Compound  Space group  Functional  Result
wurtzite InP  P63mc  r2SCAN+rVV10 shifted to the HSE06 gap  calculated offset of the absorption onset above the band gap 0.09 eV; direct absorption edge (α = 10 μm⁻¹) 2.96 eV; α_direct at λ = 589 nm 4.3 per μm; photovoltaic efficiency limit of a 0.5 μm film from direct optical transitions 29.0 %
orthorhombic Cu7Zn2Al2  Imm2  r2SCAN meta-GGA  principal component of the electric field gradient at the aluminum site 1.87 ×10²¹ V/m²; asymmetry parameter of the electric field gradient at Al 0.62; magnitude of the Al quadrupole coupling constant 6.63 MHz; highest zero-field quadrupole resonance frequency of the Al nuclei 1.87 MHz
TiRuCl6  P31m  r2SCAN + SOC  valence-band spin splitting 2 meV; conduction band spin-splitting energy 0.00 meV
orthorhombic La3YIn2  Pmc21  r2SCAN meta-GGA  distance between the nearest lanthanum and indium atoms 3.24 Å; distance between the nearest yttrium and indium atoms 3.26 Å; first-neighbor distance r(La–La) 3.29 Å
rhombohedral LiIn2PaS6  R3  r2SCAN shifted to the HSE06 gap  refractive index extrapolated to infinite wavelength 2.66; clamped-ion dielectric permittivity ε(∞) 7.09; index of refraction at 589 nm 2.95; static electronic birefringence 0.034; 589 nm birefringence 0.058; direct absorption edge (α = 1 μm⁻¹) 2.68 eV
cubic RbK4Pu3O12  Im-3m  r2SCAN meta-GGA  distance between the nearest plutonium and oxygen atoms 1.82 Å; distance between the nearest rubidium and oxygen atoms 2.55 Å; distance between the nearest potassium and oxygen atoms 3.09 Å
orthorhombic Y3FeB7  Cmcm  r2SCAN meta-GGA  site-projected magnetic moment of Fe 0.36 μB
Sc5Ag  Cm  r2SCAN meta-GGA  average Bader volume per Sc atom 19.9 Å^3; average Bader volume per Ag atom 33.5 Å^3
cubic AgMn7O12  Im-3  r2SCAN+U  distance between the nearest manganese and oxygen atoms 1.92 Å; distance between the nearest silver and oxygen atoms 2.68 Å
FrSeH  I4/m  r2SCAN+rVV10  energy above the convex hull 0.0 meV atom⁻¹; ρ 5.74 g cm⁻³; formation energy per atom including spin-orbit coupling -0.848 eV per atom
orthorhombic Sc5Fe2Te2  Cmcm  r2SCAN meta-GGA  first-neighbor distance r(Fe–Fe) 2.27 Å; distance between the nearest scandium and iron atoms 2.72 Å; distance between the nearest scandium and tellurium atoms 2.97 Å
Zr4VNi4P4  I4/m  r2SCAN meta-GGA  distance between the nearest nickel and phosphorus atoms 2.28 Å; distance between the nearest vanadium and phosphorus atoms 2.65 Å; distance between the nearest zirconium and phosphorus atoms 2.66 Å
monoclinic LiCu2BP2O8(OH)2  C2/c  r2SCAN meta-GGA  electron effective mass along c 3.9 m₀; effective mass of electrons along the crystallographic b axis 26 m₀; electron effective mass me* along the a direction 34 m₀
ThRu4Sb12  Im-3  r2SCAN meta-GGA  asymmetry parameter of the electric field gradient at Sb 0.32; magnitude of the Sb quadrupole coupling constant 261 MHz; highest zero-field quadrupole resonance frequency of the Sb nuclei 76.8 MHz
rhombohedral Ti2GeC  R-3m  r2SCAN meta-GGA  3d-projected local density of states at the Fermi level per eV per titanium atom 0.89; 4s-projected local density of states at the Fermi level per eV per germanium atom 0.020; 4p-projected local density of states at the Fermi level per eV per germanium atom 0.24; 2p-projected local density of states at the Fermi level per eV per carbon atom 0.058
tetragonal BaCaAg2  P4/mmm  r2SCAN meta-GGA  bulk modulus B 31 GPa